Calculated properties

PBEsol on HSE06 geometries predicts that a carbon–carbon defect pair (C(N)–C(N)) in c-BN (charge +1, spin 1/2, about C2v symmetry, nucleus: B with 3 N at 1.51 to 1.53 Å, 1.93 Å from the atom with the most spin, mean of 2 alike) has a ¹¹B isotropic HFCC of 0.17 MHz, a b(¹¹B) (A∥ = a + 2b) of 2.20 MHz, a CQ(¹¹B) of 2.07 MHz and a net spin within the atom's Voronoi cell of 0.021 electrons.
PBEsol on HSE06 geometries gives B on Si's site next to Cl on C's site in 4H-SiC (P63mc) (4H polytype, charge +1, spin 1/2, on the hexagonal site of C and the quasi-cubic site of Si, about C1 symmetry, nucleus: B with 3 C at 1.64 to 1.65 Å, part of the defect, 3.96 Å from the atom with the most spin) a ¹¹B isotropic HFCC of 3.94 MHz, a b(¹¹B) (A∥ = a + 2b) of 2.47 MHz, a CQ(¹¹B) of 3.77 MHz and a net spin within the atom's Voronoi cell of 0.037 electrons.
DD-PBE0 on HSE06 geometries predicts that a fluorine–boron defect pair (F(O)–B(Mg)) in magnesium oxide MgO (charge -1, spin 1/2, about Cs symmetry, nucleus: B with 1 O at 1.41 Å and 3 Mg at 2.25 to 2.50 Å, part of the defect and with the most spin) has a ¹¹B isotropic HFCC of 232 MHz, a b(¹¹B) (A∥ = a + 2b) of 43.1 MHz, a CQ(¹¹B) of 4.19 MHz and a net spin within the atom's Voronoi cell of 0.647 electrons.